Calculated properties

## Ga3NAs2 (P3m1, trigonal), under 6 GPa pressure
LDA results
calculated E_gap: 0.0 eV

## Ag3HfF7 (Cm, monoclinic)
HSE06 results
calculated E_gap: 3.9 eV